formula	symmetry	system	method	remark	formation energy [eV]
Cs4HBr3	Cmmm	neutral H interstitial, 32-atom cell, from the pure elements	r2SCAN	-	0.75
YSc2GaN4	R3m	neutral Y-on-Sc antisite (site 3 of 4), 48-atom cell, from the pure elements	PET-OMAD-S (machine-learned potential)	-	0.51
CaRuFeSi2	I-4m2	neutral Ru vacancy defect, 25-atom cell, from the pure elements	r2SCAN+rVV10	doubtful: it includes the strain energy of another functional's geometry	1.21
ordered Mg0.5Zn0.5Se	Cm	neutral Mg-on-Zn antisite (site 2 of 3), 24-atom cell, from the pure elements	HSE06	doubtful: it includes the strain energy of another functional's geometry	-1.07
Co2NiCuAl4	P4/mmm	neutral Al vacancy defect, 32-atom cell, from the pure elements	N12	doubtful: it includes the strain energy of another functional's geometry	3.03
La3Cu4Zn7	C2/m	neutral Zn-on-Cu antisite (5-fold site), 28-atom cell, from the pure elements	MACE-MPA-0 (machine-learned potential)	-	-0.17
MgLaZnIn2	I-4m2	neutral Mg vacancy defect, 25-atom cell, from the pure elements	r2SCAN+SOC	doubtful: it includes the strain energy of another functional's geometry	0.60
Hf2Pd9Sn	P4/mmm	neutral Pd-on-Hf antisite, 24-atom cell, from the pure elements	r2SCAN-L	doubtful: it includes the strain energy of another functional's geometry	3.18
Ca2Pt4Zn3Ga	P-4m2	neutral Pt vacancy (site 2 of 3), 30-atom cell, from the pure elements	HSE06	doubtful: it includes the strain energy of another functional's geometry	1.64
YSc4In3N8	C2/m	neutral N vacancy (next to 2 In, 2 Sc and 2 Y), 32-atom cell, from the pure elements	LDA	doubtful: it includes the strain energy of another functional's geometry	2.81
TiPt12Sn3	P4/mmm	neutral Sn-on-Pt antisite (site 2 of 5), 32-atom cell, from the pure elements	r2SCAN	-	2.76
ordered In0.4Ga0.2Al0.4N	I-4m2	neutral N vacancy defect (next to 2 Al and 2 In), 50-atom cell, from the pure elements	HSE06	doubtful: it includes the strain energy of another functional's geometry	3.26